crystal, system, functional, remark, result
a free-standing (001) film of 6 cation layers cut from polar orthorhombic (Pca21) ZrO2, "polar axis c, with 1 × (OH⁻ added on the positive face and H⁺ added on the negative face) per 27 Å² cell", r2SCAN+rVV10, not checked against measurements, mean metal–ligand bond distance ⟨d⟩ in metal layer 1 numbered from the positive polar face 2.094 angstrom; mean metal–ligand bond distance ⟨d⟩ in metal layer 2 numbered from the positive polar face 2.151 angstrom; mean metal–ligand bond distance ⟨d⟩ in metal layer 3 numbered from the positive polar face 2.149 angstrom; mean metal–ligand bond distance ⟨d⟩ in metal layer 4 numbered from the positive polar face 2.149 angstrom; mean metal–ligand bond distance ⟨d⟩ in metal layer 5 numbered from the positive polar face 2.148 angstrom; mean metal–ligand bond distance ⟨d⟩ in metal layer 6 numbered from the positive polar face 2.110 angstrom
unsupported 8-cation-layer Hf0.5Zr0.5O2 (-101) slab cleaved from the monoclinic P21/c phase, "alternating Hf and Zr planes, 2 O per surface per 35 Å² cell replaced by 2 F each", r2SCAN+rVV10, not checked against measurements, "mean cation–anion bond length in cation layer 1 (numbered from the surface, average of the two faces) 2.052 angstrom; mean cation–anion bond length in cation layer 2 (numbered from the surface, average of the two faces) 2.124 angstrom; mean cation–anion bond length in cation layer 3 (numbered from the surface, average of the two faces) 2.131 angstrom; mean cation–anion bond length in cation layer 4 (numbered from the surface, average of the two faces) 2.133 angstrom"
"free-standing (010)-oriented film of polar orthorhombic HfO2 (Pmn21, 5 cation layers thick)", "indices based on a 3.4 × 5.1 × 3.8 Å unit cell, bare surfaces", r2SCAN+rVV10, not checked against measurements, layer-averaged bond length for cation layer 1 (layer 1 at the face with the higher vacuum level) 2.063 angstrom; layer-averaged bond length for cation layer 2 (layer 1 at the face with the higher vacuum level) 2.111 angstrom; layer-averaged bond length for cation layer 3 (layer 1 at the face with the higher vacuum level) 2.121 angstrom; layer-averaged bond length for cation layer 4 (layer 1 at the face with the higher vacuum level) 2.107 angstrom; layer-averaged bond length for cation layer 5 (layer 1 at the face with the higher vacuum level) 2.034 angstrom